DFT results

## tetragonal Al₃FeSi₂ [I-42m]
DFT-r2SCAN results
ΔEf: -0.09 eV atom⁻¹

## cubic ytterbium hexaboride [Pm-3m]
DFT-PBE results
ΔEf: -0.41 eV atom⁻¹

## hexagonal Sn₂AlRh₃Zr₃ [P-62m]
DFT-PBE results
ΔEf: -0.69 eV atom⁻¹

## tetragonal V₂Tl₂Cl₅F [P4/mmm]
r2SCAN+U results
ΔEf: -1.63 eV atom⁻¹

## tetragonal Ga₅PdHf [P4/mmm]
DFT-r2SCAN results
ΔEf: -0.38 eV atom⁻¹

## rhombohedral InScF₆ [R-3]
r2SCAN0 results
ΔEf: -3.65 eV atom⁻¹

## BeF2 [F-43m]
DFT-PBE results
ΔEf: -3.21 eV atom⁻¹
observed: BeF2 (phase not stated): formation enthalpy -1051.9 kJ/mol (298 K)

## orthorhombic Zr₃N₃TeF [Cmcm]
DFT-r2SCAN results
ΔEf: -2.05 eV atom⁻¹

## rhombohedral CrFe₂CoO₆ [R3]
r2SCAN+U results
ΔEf: -1.71 eV atom⁻¹

## tetragonal CuTiKAs₂ [I-4m2]
r2SCANh results
ΔEf: -0.78 eV atom⁻¹

## monoclinic MoCs₃F₆ [P2₁/c]
DFT-PBE results
ΔEf: -2.61 eV atom⁻¹

## orthorhombic Al₂Sc₅Si [Cmcm]
DFT-PBE results
ΔEf: -0.47 eV atom⁻¹

## GaTaO4 [Pc]
HSEsol results
ΔEf: -2.60 eV atom⁻¹

## cubic Pd₆LuNaO₈ [Pm-3]
DFT-r2SCAN results
ΔEf: -1.25 eV atom⁻¹

## orthorhombic potassium phosphate tribasic [Cmc2₁]
DFT-PBE results
ΔEf: -2.16 eV atom⁻¹
observed: K3PO4 (Pnma): formation enthalpy -1988.2 kJ/mol (298.15 K)

## hexagonal ZnBaGe [P6₃/mmc]
DFT-r2SCAN results
ΔEf: -0.60 eV atom⁻¹

## cubic NaK₂SbF₆ [Fm-3m]
DFT-r2SCAN results
ΔEf: -2.75 eV atom⁻¹

## hexagonal VLa₃As₅ [P6₃/mcm]
DFT-r2SCAN results
ΔEf: -1.30 eV atom⁻¹

## rhombohedral Nb₂PSe₂ [R-3m]
DFT-PBE results
ΔEf: -0.84 eV atom⁻¹

## Rb2IrO4 [I4/mmm]
DFT-r2SCAN results
ΔEf: -1.17 eV atom⁻¹

## monoclinic HfLu₂O₅ [Cm]
DFT-r2SCAN results
ΔEf: -3.72 eV atom⁻¹

## Ca2MgMoO6 [R3]
r2SCANh results
ΔEf: -2.80 eV atom⁻¹

## KMnF5 [P4/mmm]
DFT-r2SCAN results
ΔEf: -2.83 eV atom⁻¹

## Cu2HfIn [Fm-3m]
DFT-r2SCAN results
ΔEf: -0.21 eV atom⁻¹